Calculated properties

compound & symmetry & method & computed direct gap E$_g$^dir [eV] \\
\hline
Rb$_2$MnO$_4$ & #12 & r²SCAN+U & 0.58 \\